Relaxed structures from a DFT study of these cases:
- tricarbonyl(trimethylenemethane)ruthenium adsorbed on a full inhibitor layer of aniline (bound by aniline → C6H6N* + H*; 1.7 per nm²) on bare amorphous HfO2
- the reaction Ru(tmm)(CO)3 → Ru(tmm)(CO)2* + CO (Ru(tmm)(CO)3 = tricarbonyl(trimethylenemethane)ruthenium) at a full inhibitor layer of aniline (bound by aniline → C6H6N* + H*; 1.7 per nm²) on bare amorphous HfO2
- the reaction [C6H6N]* + Ru(tmm)(CO)3 → [C6H6N]Ru(tmm)(CO)2* + CO (Ru(tmm)(CO)3 = tricarbonyl(trimethylenemethane)ruthenium) at a full inhibitor layer of aniline (bound by aniline → C6H6N* + H*; 1.7 per nm²) on bare amorphous HfO2
- tricarbonyl(trimethylenemethane)ruthenium adsorbed on a full inhibitor layer of aniline (bound by aniline → C6H6N* + H*; 1.7 per nm²), less one molecule per cell, on bare amorphous HfO2
- the reaction Ru(tmm)(CO)3 → Ru(tmm)(CO)2* + CO (Ru(tmm)(CO)3 = tricarbonyl(trimethylenemethane)ruthenium) at a full inhibitor layer of aniline (bound by aniline → C6H6N* + H*; 1.7 per nm²), less one molecule per cell, on bare amorphous HfO2
- the reaction [C6H6N]* + Ru(tmm)(CO)3 → [C6H6N]Ru(tmm)(CO)2* + CO (Ru(tmm)(CO)3 = tricarbonyl(trimethylenemethane)ruthenium) at a full inhibitor layer of aniline (bound by aniline → C6H6N* + H*; 1.7 per nm²), less one molecule per cell, on bare amorphous HfO2

They can include metastable forms and reference structures, such as a clean host or a free molecule. Learned potentials proposed many of the starting structures, and made any amorphous part.

A slab (C19H26Hf28N2O62Ru), relaxed in r2SCAN+rVV10 with the first 49 atoms held:
138
Lattice="11.0452 0 0 -0.3012 10.8186 0 0 0 30" pbc="T T F"
H 3.936 6.808 6
O 4.147 7.473 6.655
H 0.503 1.544 7.021
H 2.618 3.776 7.005
O 1.034 0.885 7.479
O 1.971 3.436 7.627
H 6.892 8.544 7.691
O 1.544 9.102 7.87
O 9.528 8.735 8.066
Hf 3.057 7.979 8.209
H 4.377 10.627 8.22
O 2.018 6.307 8.3
O 4.565 9.685 8.312
O 6.901 8.257 8.61
Hf -0.088 9.996 8.559
O 10.165 4.413 8.75
Hf 2.333 1.742 8.914
O 4.261 1.958 8.916
Hf 1.026 4.792 8.981
H 6.879 6.044 8.958
O 9.872 0.572 9.287
O 6.962 5.309 9.578
O 7.571 2.533 9.751
Hf 8.725 8.243 9.782
O 1.72 0.124 9.932
Hf 5.617 9.168 10.042
O 1.548 3.061 10.13
Hf 8.717 4.309 10.109
O 3.958 7.954 10.117
Hf 5.618 2.347 10.356
O 9.403 6.454 10.389
O 10.53 9.066 10.431
O 5.564 0.263 10.567
Hf 8.797 1.012 10.78
O 7.66 9.826 10.836
O 0.983 5.385 10.872
O 5.046 4.194 10.951
O 6.887 7.56 10.973
O 9.74 2.813 11.216
Hf 6.206 5.764 11.69
O 1.466 8.172 11.661
Hf 0.733 10.249 11.7
Hf -0.152 6.857 11.828
Hf 0.517 3.438 11.92
O 7.726 4.499 11.956
O 4.279 2.079 12.061
O 6.846 1.814 12.203
Hf 3.387 7.977 12.179
O 5.192 9.052 12.168
O 9.93 0.175 12.284
O 4.16 6.13 12.327
O 0.975 1.488 12.355
O 10.33 5.048 12.615
O 2.807 10.194 12.559
Hf 5.145 0.297 12.652
Hf 7.383 8.719 12.745
Hf 3.984 3.951 12.766
O 9.41 8.078 12.822
O 2.027 4.1 13.172
O 6.752 6.898 13.419
Hf 7.468 3.132 13.611
O 5.751 4.405 13.649
O 6.676 10.451 13.575
O 0.457 9.91 13.7
O 0.48 6.861 13.945
Hf 10.741 1.043 13.996
O -0.064 3.119 14.229
O 3.082 8.128 14.267
O 8.758 1.666 14.383
O 4.458 0.211 14.555
O 8.408 4.743 14.615
Hf 10.401 5.159 14.607
O 3.782 2.877 14.651
Hf 2.275 10.098 14.742
Hf 10.269 8.554 14.768
O 7.95 8.688 14.917
O 1.539 1.177 15.042
Hf 1.881 3.233 15.114
O 6.32 2.461 15.163
Hf 7.596 6.54 15.195
Hf 7.688 10.778 15.248
O 3.496 5.344 15.367
O 9.707 10.458 15.428
Hf 2.092 6.811 15.493
O 9.585 6.803 15.646
Hf 5.102 4.225 15.782
O 0.967 5.006 15.817
O 1.039 8.655 15.8
Hf 5.069 1.198 16.223
O 6.396 5.599 16.324
O 6.694 0.192 16.689
O 3.078 10.709 16.726
H 4.424 8.77 16.96
H 10.744 1.227 17.089
H 2.195 1.65 17.249
O 4.683 2.882 17.205
N 1.934 2.63 17.399
O 9.371 4.56 17.358
H 2.723 10.292 17.528
N 2.601 6.946 17.649
C 4.817 7.98 17.591
H 0.509 9.909 17.56
H 2.756 3.051 17.837
H 6.703 8.946 17.835
H 10.361 7.704 17.866
C 10.729 1.86 17.969
H 2.211 6.056 17.961
C 3.979 6.932 17.988
C 6.111 8.074 18.088
C 0.781 2.665 18.26
C 8.928 4.894 18.344
H 8.826 1.141 18.647
C 0.678 9.919 18.629
C 4.518 5.926 18.801
C 9.667 1.793 18.86
C 10.528 7.817 18.931
C 6.612 7.109 18.956
H 1.322 0.031 19.068
H 3.889 5.098 19.115
C 5.815 6.022 19.289
C 0.798 3.434 19.416
H 7.609 7.207 19.364
Ru 1.655 8.077 19.48
C -0.141 9.089 19.458
H 9.988 7.13 19.573
H 1.661 4.045 19.654
H 6.197 5.244 19.938
C 9.684 2.548 20.026
C 3.2 8.965 20.082
C 10.769 3.377 20.296
O 4.064 9.595 20.51
C 1.863 6.616 20.634
H 8.856 2.493 20.722
C 0.267 9.073 20.833
H 10.795 3.975 21.198
H 0.644 9.989 21.272
O 1.916 5.816 21.466
H -0.234 8.399 21.518

A slab (C18H26Hf28N2O61Ru), relaxed in r2SCAN+rVV10 with the first 49 atoms held:
136
Lattice="11.0452 0 0 -0.3012 10.8186 0 0 0 30" pbc="T T F"
H 3.936 6.808 6
O 4.147 7.473 6.655
H 0.503 1.544 7.021
H 2.618 3.776 7.005
O 1.034 0.885 7.479
O 1.971 3.436 7.627
H 6.892 8.544 7.691
O 1.544 9.102 7.87
O 9.528 8.735 8.066
Hf 3.057 7.979 8.209
H 4.377 10.627 8.22
O 2.018 6.307 8.3
O 4.565 9.685 8.312
O 6.901 8.257 8.61
Hf -0.088 9.996 8.559
O 10.165 4.413 8.75
Hf 2.333 1.742 8.914
O 4.261 1.958 8.916
Hf 1.026 4.792 8.981
H 6.879 6.044 8.958
O 9.872 0.572 9.287
O 6.962 5.309 9.578
O 7.571 2.533 9.751
Hf 8.725 8.243 9.782
O 1.72 0.124 9.932
Hf 5.617 9.168 10.042
O 1.548 3.061 10.13
Hf 8.717 4.309 10.109
O 3.958 7.954 10.117
Hf 5.618 2.347 10.356
O 9.403 6.454 10.389
O 10.53 9.066 10.431
O 5.564 0.263 10.567
Hf 8.797 1.012 10.78
O 7.66 9.826 10.836
O 0.983 5.385 10.872
O 5.046 4.194 10.951
O 6.887 7.56 10.973
O 9.74 2.813 11.216
Hf 6.206 5.764 11.69
O 1.466 8.172 11.661
Hf 0.733 10.249 11.7
Hf -0.152 6.857 11.828
Hf 0.517 3.438 11.92
O 7.726 4.499 11.956
O 4.279 2.079 12.061
O 6.846 1.814 12.203
Hf 3.387 7.977 12.179
O 5.192 9.052 12.168
O 9.927 0.177 12.281
O 4.163 6.131 12.33
O 0.978 1.486 12.353
O 10.319 5.052 12.605
O 2.807 10.194 12.556
Hf 5.147 0.296 12.651
Hf 7.381 8.71 12.75
Hf 3.987 3.953 12.762
O 9.404 8.082 12.823
O 2.031 4.111 13.167
O 6.765 6.885 13.425
Hf 7.46 3.127 13.62
O 6.675 10.442 13.58
O 5.75 4.408 13.657
O 0.449 9.915 13.698
O 0.472 6.87 13.936
Hf 10.729 1.041 13.99
O -0.064 3.121 14.19
O 3.081 8.136 14.265
O 8.746 1.657 14.394
O 4.451 0.23 14.547
O 3.779 2.897 14.646
O 8.416 4.715 14.65
Hf 10.405 5.157 14.592
Hf 2.271 10.103 14.738
Hf 10.263 8.549 14.769
O 7.943 8.67 14.933
O 1.528 1.183 15.05
Hf 1.879 3.226 15.098
O 6.312 2.467 15.18
Hf 7.6 6.52 15.21
Hf 7.677 10.762 15.259
O 3.51 5.38 15.404
O 9.699 10.454 15.423
Hf 2.09 6.826 15.489
O 9.589 6.781 15.66
Hf 5.093 4.231 15.798
O 0.978 5.015 15.784
O 1.023 8.665 15.79
Hf 5.045 1.196 16.231
O 6.393 5.602 16.356
O 6.672 0.182 16.689
O 3.081 10.687 16.704
H 10.509 1.687 16.782
H 4.489 8.805 17.041
O 4.647 2.882 17.208
H 1.925 1.707 17.38
C 10.436 2.544 17.442
H 8.29 2.62 17.391
N 1.821 2.722 17.411
H 0.372 10.258 17.376
H 2.65 10.324 17.498
N 2.545 7.085 17.643
C 4.818 7.99 17.676
C 9.195 3.051 17.809
H 10.239 8.028 17.761
H 2.63 3.09 17.911
C 0.553 3.116 17.954
H 2.079 6.248 17.998
C 3.907 6.991 18.037
H 6.756 8.836 17.972
C 6.101 8.003 18.206
C 0.566 10.275 18.441
C 9.109 4.103 18.715
C 10.408 8.186 18.82
H 1.216 0.392 18.868
C 0.471 4.133 18.895
C 4.359 5.955 18.864
H 8.14 4.502 18.987
C 6.519 7.003 19.081
H 3.674 5.164 19.156
H 1.373 4.536 19.341
C 10.272 4.617 19.278
Ru 1.546 8.424 19.35
C -0.24 9.467 19.301
C 5.644 5.971 19.391
H 7.51 7.038 19.515
H 9.848 7.541 19.485
C 3.108 9.308 19.91
H 10.222 5.4 20.023
H 5.947 5.175 20.062
O 3.976 9.95 20.308
C 1.727 6.997 20.547
C 0.183 9.487 20.672
H 0.577 10.41 21.08
O 1.765 6.202 21.383
H 10.726 8.842 21.383

A slab (C13H19Hf28NO62Ru), relaxed in r2SCAN+rVV10 with the first 49 atoms held:
124
Lattice="11.0452 0 0 -0.3012 10.8186 0 0 0 30" pbc="T T F"
H 3.936 6.808 6
O 4.147 7.473 6.655
H 0.503 1.544 7.021
H 2.618 3.776 7.005
O 1.034 0.885 7.479
O 1.971 3.436 7.627
H 6.892 8.544 7.691
O 1.544 9.102 7.87
O 9.528 8.735 8.066
Hf 3.057 7.979 8.209
H 4.377 10.627 8.22
O 2.018 6.307 8.3
O 4.565 9.685 8.312
O 6.901 8.257 8.61
Hf -0.088 9.996 8.559
O 10.165 4.413 8.75
Hf 2.333 1.742 8.914
O 4.261 1.958 8.916
Hf 1.026 4.792 8.981
H 6.879 6.044 8.958
O 9.872 0.572 9.287
O 6.962 5.309 9.578
O 7.571 2.533 9.751
Hf 8.725 8.243 9.782
O 1.72 0.124 9.932
Hf 5.617 9.168 10.042
O 1.548 3.061 10.13
Hf 8.717 4.309 10.109
O 3.958 7.954 10.117
Hf 5.618 2.347 10.356
O 9.403 6.454 10.389
O 10.53 9.066 10.431
O 5.564 0.263 10.567
Hf 8.797 1.012 10.78
O 7.66 9.826 10.836
O 0.983 5.385 10.872
O 5.046 4.194 10.951
O 6.887 7.56 10.973
O 9.74 2.813 11.216
Hf 6.206 5.764 11.69
O 1.466 8.172 11.661
Hf 0.733 10.249 11.7
Hf -0.152 6.857 11.828
Hf 0.517 3.438 11.92
O 7.726 4.499 11.956
O 4.279 2.079 12.061
O 6.846 1.814 12.203
Hf 3.387 7.977 12.179
O 5.192 9.052 12.168
O 9.923 0.169 12.291
O 0.963 1.482 12.348
O 4.158 6.131 12.338
O 10.297 5.042 12.595
O 2.807 10.204 12.559
Hf 5.144 0.296 12.654
Hf 7.386 8.722 12.745
Hf 3.964 3.942 12.769
O 9.413 8.072 12.832
O 2.024 4.118 13.166
O 6.775 6.89 13.422
Hf 7.459 3.124 13.611
O 6.673 10.452 13.578
O 5.742 4.425 13.659
O 0.462 9.876 13.71
O 0.496 6.846 13.894
Hf 10.742 1.038 14.007
O -0.068 3.115 14.244
O 3.067 8.126 14.236
O 8.752 1.67 14.392
O 4.459 0.216 14.554
Hf 10.362 5.13 14.574
O 3.781 2.917 14.701
O 8.365 4.716 14.72
Hf 10.247 8.564 14.778
Hf 2.282 10.131 14.75
O 7.933 8.687 14.905
O 1.55 1.146 15.001
O 6.311 2.448 15.133
Hf 1.874 3.211 15.233
Hf 7.584 6.571 15.22
Hf 2.005 6.801 15.34
Hf 7.664 10.795 15.26
O 9.684 10.441 15.406
O 3.462 5.383 15.472
O 9.588 6.789 15.627
Hf 5.106 4.283 15.768
O 0.903 5.066 15.784
O 1.03 8.575 15.85
Hf 5.025 1.253 16.232
O 6.259 5.807 16.379
O 6.625 0.176 16.675
O 3.081 10.695 16.715
H 10.402 2.896 16.853
O 4.824 2.971 17.227
N 1.971 2.817 17.305
H 2.713 0.013 17.401
O 3.022 7.362 17.386
C 10.707 2.16 17.593
O 7.632 8.064 17.681
H 2.873 2.836 17.773
H 8.701 1.475 17.9
C 1.022 2.078 17.962
C 3.849 7.702 18.121
C 9.744 1.362 18.189
C 6.676 8.124 18.313
C 1.344 1.178 19.003
C 10.089 0.447 19.179
O 4.986 0.348 19.388
H 2.372 1.137 19.356
Ru 5.128 8.133 19.427
C 4.859 10.037 19.408
C 0.373 0.377 19.587
H 9.032 10.642 19.641
H 4.57 5.373 19.883
H 6.38 5.645 20.014
C 5.381 6.032 20.17
H 0.359 10.51 20.378
H 3.004 6.975 20.946
C 5.161 7.015 21.183
C 3.854 7.598 21.194
H 7.251 7.593 21.261
C 6.233 7.944 21.372
H 3.66 8.431 21.856
H 6.085 8.784 22.039

A slab (C13H19Hf28NO62Ru), relaxed in r2SCAN+rVV10 with the first 49 atoms held:
124
Lattice="11.0452 0 0 -0.3012 10.8186 0 0 0 30" pbc="T T F"
H 3.936 6.808 6
O 4.147 7.473 6.655
H 0.503 1.544 7.021
H 2.618 3.776 7.005
O 1.034 0.885 7.479
O 1.971 3.436 7.627
H 6.892 8.544 7.691
O 1.544 9.102 7.87
O 9.528 8.735 8.066
Hf 3.057 7.979 8.209
H 4.377 10.627 8.22
O 2.018 6.307 8.3
O 4.565 9.685 8.312
O 6.901 8.257 8.61
Hf -0.088 9.996 8.559
O 10.165 4.413 8.75
Hf 2.333 1.742 8.914
O 4.261 1.958 8.916
Hf 1.026 4.792 8.981
H 6.879 6.044 8.958
O 9.872 0.572 9.287
O 6.962 5.309 9.578
O 7.571 2.533 9.751
Hf 8.725 8.243 9.782
O 1.72 0.124 9.932
Hf 5.617 9.168 10.042
O 1.548 3.061 10.13
Hf 8.717 4.309 10.109
O 3.958 7.954 10.117
Hf 5.618 2.347 10.356
O 9.403 6.454 10.389
O 10.53 9.066 10.431
O 5.564 0.263 10.567
Hf 8.797 1.012 10.78
O 7.66 9.826 10.836
O 0.983 5.385 10.872
O 5.046 4.194 10.951
O 6.887 7.56 10.973
O 9.74 2.813 11.216
Hf 6.206 5.764 11.69
O 1.466 8.172 11.661
Hf 0.733 10.249 11.7
Hf -0.152 6.857 11.828
Hf 0.517 3.438 11.92
O 7.726 4.499 11.956
O 4.279 2.079 12.061
O 6.846 1.814 12.203
Hf 3.387 7.977 12.179
O 5.192 9.052 12.168
O 9.923 0.163 12.288
O 4.152 6.13 12.339
O 0.962 1.483 12.355
O 10.306 5.042 12.604
O 2.804 10.201 12.556
Hf 5.15 0.299 12.653
Hf 7.387 8.719 12.746
Hf 3.962 3.94 12.773
O 9.419 8.072 12.83
O 2.016 4.108 13.177
O 6.777 6.891 13.427
Hf 7.459 3.128 13.612
O 6.669 10.446 13.577
O 5.741 4.428 13.653
O 0.46 9.886 13.714
O 0.503 6.853 13.902
Hf 10.727 1.033 13.996
O 3.07 8.136 14.24
O 10.957 3.105 14.255
O 8.747 1.659 14.381
O 4.452 0.241 14.541
Hf 10.38 5.132 14.583
O 3.775 2.938 14.707
O 8.379 4.723 14.709
Hf 2.297 10.12 14.746
Hf 10.252 8.568 14.778
O 7.953 8.694 14.896
O 1.537 1.143 15.027
O 6.31 2.446 15.118
Hf 1.849 3.169 15.225
Hf 7.598 6.569 15.224
Hf 7.654 10.793 15.259
Hf 2.022 6.811 15.363
O 9.687 10.458 15.437
O 3.507 5.445 15.52
O 9.602 6.791 15.635
Hf 5.114 4.285 15.776
O 0.942 5.061 15.775
O 1.032 8.59 15.852
Hf 5.021 1.265 16.236
O 6.297 5.783 16.387
O 6.633 0.197 16.677
O 3.116 10.669 16.697
H 0.352 0.682 17.148
O 4.843 2.973 17.226
N 1.862 2.888 17.311
H 2.449 10.77 17.395
O 2.947 7.364 17.46
O 7.578 8.056 17.637
H 2.346 3.685 17.72
C 0.859 0.813 18.095
C 3.803 7.595 18.208
C 1.679 1.944 18.294
C 6.642 8.002 18.303
H -0.261 9.836 18.905
C 0.377 10.692 19.101
H 3.889 10.476 19.402
H 5.72 10.703 19.41
Ru 5.149 7.92 19.478
C 2.309 2.067 19.551
H 2.971 2.911 19.72
C 4.86 10.131 19.737
C 5.393 6.068 19.962
C 1.288 0.023 20.343
O 5.527 4.979 20.274
C 2.106 1.132 20.553
H 2.84 8.831 20.88
C 4.935 9.381 20.95
H 7.105 9.378 20.971
H 0.816 10.122 21.134
C 3.826 8.51 21.193
C 6.217 8.819 21.24
H 2.601 1.266 21.509
H 3.873 7.825 22.03
H 6.313 8.139 22.078

A slab (C13H19Hf28NO62Ru), relaxed in r2SCAN+rVV10 with the first 49 atoms held:
124
Lattice="11.0452 0 0 -0.3012 10.8186 0 0 0 30" pbc="T T F"
H 3.936 6.808 6
O 4.147 7.473 6.655
H 0.503 1.544 7.021
H 2.618 3.776 7.005
O 1.034 0.885 7.479
O 1.971 3.436 7.627
H 6.892 8.544 7.691
O 1.544 9.102 7.87
O 9.528 8.735 8.066
Hf 3.057 7.979 8.209
H 4.377 10.627 8.22
O 2.018 6.307 8.3
O 4.565 9.685 8.312
O 6.901 8.257 8.61
Hf -0.088 9.996 8.559
O 10.165 4.413 8.75
Hf 2.333 1.742 8.914
O 4.261 1.958 8.916
Hf 1.026 4.792 8.981
H 6.879 6.044 8.958
O 9.872 0.572 9.287
O 6.962 5.309 9.578
O 7.571 2.533 9.751
Hf 8.725 8.243 9.782
O 1.72 0.124 9.932
Hf 5.617 9.168 10.042
O 1.548 3.061 10.13
Hf 8.717 4.309 10.109
O 3.958 7.954 10.117
Hf 5.618 2.347 10.356
O 9.403 6.454 10.389
O 10.53 9.066 10.431
O 5.564 0.263 10.567
Hf 8.797 1.012 10.78
O 7.66 9.826 10.836
O 0.983 5.385 10.872
O 5.046 4.194 10.951
O 6.887 7.56 10.973
O 9.74 2.813 11.216
Hf 6.206 5.764 11.69
O 1.466 8.172 11.661
Hf 0.733 10.249 11.7
Hf -0.152 6.857 11.828
Hf 0.517 3.438 11.92
O 7.726 4.499 11.956
O 4.279 2.079 12.061
O 6.846 1.814 12.203
Hf 3.387 7.977 12.179
O 5.192 9.052 12.168
O 9.926 0.162 12.287
O 4.151 6.13 12.34
O 0.965 1.483 12.356
O 10.305 5.043 12.603
O 2.809 10.204 12.558
Hf 5.15 0.299 12.653
Hf 7.387 8.716 12.745
Hf 3.959 3.941 12.774
O 9.419 8.072 12.83
O 2.011 4.112 13.178
O 6.776 6.889 13.428
Hf 7.454 3.127 13.616
O 6.67 10.443 13.575
O 5.739 4.424 13.656
O 0.464 9.885 13.713
O 0.504 6.854 13.899
Hf 10.729 1.032 13.996
O 3.075 8.143 14.238
O 10.956 3.103 14.25
O 8.748 1.657 14.377
O 4.454 0.265 14.544
Hf 10.383 5.131 14.582
O 3.765 2.954 14.706
O 8.384 4.718 14.705
Hf 2.305 10.124 14.743
Hf 10.256 8.565 14.777
O 7.956 8.689 14.9
O 1.544 1.139 15.029
O 6.311 2.447 15.134
Hf 1.838 3.162 15.225
Hf 7.6 6.56 15.223
Hf 7.663 10.788 15.252
Hf 2.026 6.814 15.354
O 9.694 10.455 15.435
O 3.522 5.475 15.519
O 9.605 6.787 15.634
Hf 5.103 4.284 15.782
O 0.951 5.063 15.771
O 1.033 8.59 15.851
Hf 5.039 1.253 16.258
O 6.308 5.77 16.391
O 6.652 0.177 16.676
O 3.146 10.634 16.692
H 0.416 0.568 17.162
O 4.811 2.967 17.224
N 1.713 2.904 17.316
H 2.5 10.705 17.415
O 2.931 7.376 17.454
H 2.041 3.769 17.741
O 7.594 8.02 17.662
C 0.951 0.724 18.089
C 3.783 7.728 18.155
C 1.658 1.928 18.288
C 6.639 8.087 18.296
H 0.093 9.633 18.861
C 0.634 10.552 19.063
O 5.148 0.383 19.295
Ru 5.104 8.145 19.422
C 4.929 10.065 19.355
C 2.304 2.093 19.529
H 2.874 3.001 19.7
H 4.439 5.424 19.954
H 6.258 5.621 20.054
C 5.28 6.056 20.21
C 1.289 10.728 20.279
C 2.262 1.108 20.502
H 2.952 7.119 20.994
H 1.263 9.956 21.039
C 5.113 7.07 21.206
H 7.227 7.562 21.241
C 3.833 7.709 21.215
H 2.78 1.273 21.441
C 6.226 7.957 21.357
H 3.683 8.573 21.85
H 6.123 8.821 22.001

A slab (C6H13Hf28NO59), relaxed in r2SCAN+rVV10 with the first 49 atoms held:
107
Lattice="11.0452 0 0 -0.3012 10.8186 0 0 0 25" pbc="T T F"
H 3.936 6.808 6
O 4.147 7.473 6.655
H 0.503 1.544 7.021
H 2.618 3.776 7.005
O 1.034 0.885 7.479
O 1.971 3.436 7.627
H 6.892 8.544 7.691
O 1.544 9.102 7.87
O 9.528 8.735 8.066
Hf 3.057 7.979 8.209
H 4.377 10.627 8.22
O 2.018 6.307 8.3
O 4.565 9.685 8.312
O 6.901 8.257 8.61
Hf -0.088 9.996 8.559
O 10.165 4.413 8.75
Hf 2.333 1.742 8.914
O 4.261 1.958 8.916
Hf 1.026 4.792 8.981
H 6.879 6.044 8.958
O 9.872 0.572 9.287
O 6.962 5.309 9.578
O 7.571 2.533 9.751
Hf 8.725 8.243 9.782
O 1.72 0.124 9.932
Hf 5.617 9.168 10.042
O 1.548 3.061 10.13
Hf 8.717 4.309 10.109
O 3.958 7.954 10.117
Hf 5.618 2.347 10.356
O 9.403 6.454 10.389
O 10.53 9.066 10.431
O 5.564 0.263 10.567
Hf 8.797 1.012 10.78
O 7.66 9.826 10.836
O 0.983 5.385 10.872
O 5.046 4.194 10.951
O 6.887 7.56 10.973
O 9.74 2.813 11.216
Hf 6.206 5.764 11.69
O 1.466 8.172 11.661
Hf 0.733 10.249 11.7
Hf -0.152 6.857 11.828
Hf 0.517 3.438 11.92
O 7.726 4.499 11.956
O 4.279 2.079 12.061
O 6.846 1.814 12.203
Hf 3.387 7.977 12.179
O 5.192 9.052 12.168
O 9.924 0.151 12.285
O 0.96 1.472 12.345
O 4.141 6.125 12.347
O 10.294 5.043 12.582
O 2.814 10.207 12.552
Hf 5.157 0.297 12.653
Hf 3.961 3.947 12.77
Hf 7.382 8.721 12.755
O 9.405 8.065 12.854
O 2.018 4.131 13.168
O 6.76 6.899 13.417
Hf 7.435 3.12 13.632
O 6.666 10.43 13.619
O 5.726 4.45 13.684
O 0.472 9.84 13.716
O 0.497 6.847 13.876
Hf 10.718 1.017 13.995
O -0.083 3.094 14.206
O 3.071 8.15 14.22
O 8.73 1.642 14.387
O 4.43 0.307 14.535
Hf 10.388 5.111 14.553
O 3.738 3.059 14.747
O 8.401 4.686 14.685
Hf 2.305 10.13 14.735
Hf 10.252 8.543 14.789
O 1.534 1.113 14.983
O 7.95 8.659 14.959
O 6.288 2.473 15.149
Hf 7.613 6.527 15.19
Hf 1.822 3.139 15.252
Hf 2.014 6.809 15.31
Hf 7.676 10.777 15.302
O 9.704 10.422 15.401
O 9.61 6.756 15.629
O 0.963 5.038 15.724
O 3.573 5.643 15.749
Hf 5.08 4.349 15.854
O 1.075 8.521 15.897
Hf 5.036 1.271 16.245
O 6.393 5.755 16.426
O 6.621 0.195 16.687
O 3.102 10.682 16.687
H 10.393 3.357 16.891
O 4.791 2.969 17.248
N 1.876 2.766 17.317
C 10.537 2.429 17.435
H 2.452 10.71 17.399
H 8.436 2.032 17.544
C 9.429 1.691 17.827
C 0.801 2.074 17.826
H 2.736 2.687 17.849
C 9.578 0.565 18.63
C 0.921 0.969 18.696
H 8.411 10.811 18.941
C 10.857 0.228 19.074
H 1.9 0.717 19.096
H 10.689 10.197 19.733

A slab (C13H19Hf28NO62Ru), relaxed in r2SCAN+rVV10 with the first 49 atoms held:
124
Lattice="11.0452 0 0 -0.3012 10.8186 0 0 0 30" pbc="T T F"
H 3.936 6.808 6
O 4.147 7.473 6.655
H 0.503 1.544 7.021
H 2.618 3.776 7.005
O 1.034 0.885 7.479
O 1.971 3.436 7.627
H 6.892 8.544 7.691
O 1.544 9.102 7.87
O 9.528 8.735 8.066
Hf 3.057 7.979 8.209
H 4.377 10.627 8.22
O 2.018 6.307 8.3
O 4.565 9.685 8.312
O 6.901 8.257 8.61
Hf -0.088 9.996 8.559
O 10.165 4.413 8.75
Hf 2.333 1.742 8.914
O 4.261 1.958 8.916
Hf 1.026 4.792 8.981
H 6.879 6.044 8.958
O 9.872 0.572 9.287
O 6.962 5.309 9.578
O 7.571 2.533 9.751
Hf 8.725 8.243 9.782
O 1.72 0.124 9.932
Hf 5.617 9.168 10.042
O 1.548 3.061 10.13
Hf 8.717 4.309 10.109
O 3.958 7.954 10.117
Hf 5.618 2.347 10.356
O 9.403 6.454 10.389
O 10.53 9.066 10.431
O 5.564 0.263 10.567
Hf 8.797 1.012 10.78
O 7.66 9.826 10.836
O 0.983 5.385 10.872
O 5.046 4.194 10.951
O 6.887 7.56 10.973
O 9.74 2.813 11.216
Hf 6.206 5.764 11.69
O 1.466 8.172 11.661
Hf 0.733 10.249 11.7
Hf -0.152 6.857 11.828
Hf 0.517 3.438 11.92
O 7.726 4.499 11.956
O 4.279 2.079 12.061
O 6.846 1.814 12.203
Hf 3.387 7.977 12.179
O 5.192 9.052 12.168
O 9.91 0.17 12.29
O 0.97 1.476 12.348
O 4.168 6.132 12.344
O 10.306 5.046 12.604
O 2.802 10.202 12.56
Hf 5.149 0.295 12.66
Hf 3.958 3.948 12.756
O 9.415 8.086 12.786
Hf 7.389 8.701 12.754
O 2.024 4.118 13.154
O 6.819 6.868 13.443
Hf 7.451 3.152 13.615
O 6.659 10.438 13.591
O 5.724 4.409 13.689
O 0.434 9.887 13.683
O 0.466 6.887 13.918
Hf 10.721 1.035 13.981
O -0.071 3.102 14.207
O 3.031 8.124 14.222
O 8.745 1.683 14.377
O 4.429 0.194 14.584
Hf 10.376 5.141 14.581
O 3.733 2.977 14.698
O 8.38 4.727 14.685
Hf 10.23 8.561 14.736
Hf 2.237 10.097 14.716
O 8.03 8.717 14.877
O 1.536 1.108 15.023
O 6.291 2.4 15.135
Hf 1.83 3.145 15.209
Hf 7.687 10.8 15.244
Hf 7.57 6.565 15.309
Hf 2.04 6.84 15.438
O 9.707 10.484 15.429
O 3.615 5.595 15.635
O 9.59 6.786 15.637
O 1.006 5.059 15.682
Hf 5.076 4.257 15.815
O 5.622 7.986 15.752
O 1.013 8.665 15.809
Hf 5.075 1.215 16.222
O 6.461 5.484 16.488
C 4.813 8.262 16.534
H 10.301 2.587 16.577
O 6.671 0.152 16.687
O 2.985 10.634 16.811
O 4.714 2.882 17.222
H 2.568 0.244 17.3
N 1.782 2.933 17.325
C 10.424 3.177 17.482
H 8.32 3.554 17.64
H 2.122 5.983 17.703
C 7.715 7.472 17.71
H 2.648 3.042 17.845
H 0.924 7.363 17.93
Ru 3.658 8.694 17.927
C 0.671 3.352 18.026
C 1.954 7.025 17.996
C 9.294 3.697 18.099
H 4.328 6.096 18.668
O 7.708 7.63 18.823
C 4.938 9.693 18.862
C 4.041 6.992 19.205
C 2.662 7.387 19.191
C 0.753 4.013 19.266
C 9.405 4.384 19.304
H 1.376 9.071 19.62
O 5.708 10.163 19.568
H 1.729 4.144 19.725
H 8.525 4.779 19.795
C 2.361 8.644 19.776
C 10.665 4.518 19.885
H 4.65 7.236 20.068
H 2.887 8.953 20.67
H 10.767 5.029 20.837
